DFT results

Within DFT (r2SCAN), Ni7PdPt3 [P1] is found to have an electric field gradient Vzz at Pd of -2.40 ×10²¹ V/m², an asymmetry parameter η of the Pd EFG tensor of 0.77, a magnitude of the Pd quadrupole coupling constant of 38.2 MHz and a highest zero-field quadrupole resonance frequency of the Pd nuclei of 10.5 MHz.